DFT results

Formula	Functional	γ_int [J m-2]
RhGe/Si(111)	r2SCAN	-0.14
Hf2Ga3 on ZnO(10-10)	r2SCAN	-1.22
Ir/InAlP2(001)	r2SCAN	0.63
YSe/O-terminated diamond(100)	r2SCAN	-4.99
Sb/InAs(110)	r2SCAN	0.55
YIn/AlN(0001)	r2SCAN	1.33
PdCu3 on AlGaN2(10-10)	r2SCAN	1.98
Hf on In2AsP(001)	r2SCAN	-1.00
Hf3Si2/ZnTe(110)	r2SCAN	1.05
Sc5Si3/F-terminated diamond(111)	r2SCAN	-4.39
AuGa/SiGe(100)	r2SCAN	0.76
MgLa/CdZnTe2(001)	r2SCAN	-1.72
Cu/CdS(000-1)	r2SCAN	0.84
ZrH/AlGaN2(10-10)	r2SCAN	-1.85
BaSi6/Si(100), with As segregation	r2SCAN	-0.08
Zn/InAlAs2(110)	r2SCAN	0.66
HfN on InGaP2(001)	r2SCAN	0.98
NiAs/SiGe(100)	r2SCAN	0.83
ScPd/ZnO(10-10)	r2SCAN	-2.89
Ta3Sn/BeTe(001)	r2SCAN	1.00
PtSi on GaN(10-10)	r2SCAN	0.96
TiRh3 on AlGaAs2(110)	r2SCAN	0.45
ScPd3/AlP(001)	r2SCAN	0.44
VPd2 on ZnTe(001)	r2SCAN	0.76
YSb/Cd2SeTe(001)	r2SCAN	-0.41
Ru2Si/AlP(110)	r2SCAN	0.42
Ni2Si/Si(110), with Pt segregation	r2SCAN	0.63
LaZn/ZnO(10-10)	r2SCAN	-2.19
Cr3Si/Ge(110)	r2SCAN	1.71
Pd2Ga/β-Ga2O3(100)	r2SCAN	1.74
YIn/Ge(110)	r2SCAN	-0.77
WIr3/Ge(100)	r2SCAN	1.13